Calculated properties

Rb7Na3Er4(IO3)F21 [R3]; r²SCAN+rVV10; incompressibility: 45 GPa